With HSE06-D3(BJ)//r2SCAN+rVV10, we obtain for the reaction [C4H11NSi]H* + RuO4 → [C4H11NSi]ORuO2(OH)* at a full inhibitor layer of bis(dimethylamino)dimethylsilane (bound by SiMe2(NMe2)2 + H* → SiC4H12N* + C2H7N; 0.7 per nm²) on methyl-terminated amorphous SiO2 with residual OH (2.8 Si-CH3 and 1.4 OH per nm²), a model of SiOCH (supercell area of 1.45 nm²) (remark: not checked against measurements; its electronic state is in doubt; one patch of a glass that a learned potential made; the slab may have a lower form) an E_TS − E(separated reactants) of -0.25 eV and an E_a from the adsorbed state of 0.23 eV.